Simulation summary

According to SevenNet-0 (machine-learned potential), Sc2Zr2N3 (space group C2/m) has a VRH shear modulus G of 73.71 GPa, a modulus of elasticity (Hill average) of 194.8 GPa, a ν_VRH of 0.321, a polycrystalline P-wave velocity of 7.127 km/s, a S-wave velocity of the polycrystalline material of 3.659 km/s and a Θ_D (elastic) of 511.8 K.

According to MACE-MPA-0 (machine-learned potential), In6AlP2As5 (space group R3m, no. 160) has a VRH shear modulus G of 23.40 GPa, a modulus of elasticity (Hill average) of 61.96 GPa, a C11 of 97.49 GPa, a C12 of 43.21 GPa, a C13 of 35.57 GPa and a C33 of 105.0 GPa.